Calculated properties

At the r²SCAN level, the (201) surface plane of zirconium molybdenum silicide (Zr2MoSi2) (P4/mbm, tetragonal) shows a surface energy of 2.18 J m-2. At the r²SCAN level, MnNi3Ga (C2/m) shows a rigidity modulus of 73 GPa and a modulus of elasticity of 193 GPa.